Calculated properties

When a (11-20) slab of P1 Se2 Y3 [P-3m1, trigonal] (film thickness 8.0 Å) is calculated with r2SCAN, the nearest-neighbor distance averaged over all atoms is 2.773 Å, the separation of the film's two opposite outermost atomic planes is 6.302 Å and the closest atom–atom distance is 2.676 Å.
We ran r²SCAN+rVV10 on Pt substituting for Ni in Ni2GaO4 [I41/amd] (1 in 8) (remark: doubtful: it includes the strain energy of another functional's geometry) and found that its substitutional energy is 1.20 eV.
When yttrium-site niobium (site 1 of 2) in cubic yttrium oxide [Ia-3, cubic] (1/16 substitution) is calculated with r²SCAN+D3(BJ), the substitutional energy is 4.76 eV.
When Ag10AlCd [C2/m] is calculated with WC, the DOS near E<sub>F</sub> (about ±0.4 eV) is 0.277 states/eV per atom.
We ran PET-OMat-S (machine-learned potential) on Ti5CrN6 [C2/m] (remark: not the ground state; without LO-TO splitting) and found that its highest-frequency Γ mode without LO–TO splitting is 596 cm^-1.
When a (100) slab of Os2 Pu1 Si2 [I4/mmm, tetragonal] (film thickness 8.2 Å) is calculated with PBEsol+SOC, the γ<sub>surf</sub> is 2.55 J/m².
We ran PBEsol on lead-site tin in Cd3 Pb1 S1 Se3 [Pmm2, orthorhombic] (1/4 substitution) and found that its substitutional energy is 0.30 eV.
When Rh5Sn [Cmmm] is calculated with SevenNet-l3i5 (machine-learned potential), the formation energy is -0.18 eV atom⁻¹.